First-principles data

formula	symmetry	system	theory	remark	density of states within about 0.2 eV of the Fermi level [states/eV per atom]
A15 V3Au	-	+2.4% (001) biaxial strain	HSE06	doubtful: the average over energy may be far from the value at the Fermi level itself, and can even change the other way	0.790
Pd5Pt	P4/mmm	-	HSEsol	doubtful: it relaxed to a cell whose proportions differ from the given one's by over 8%	1.139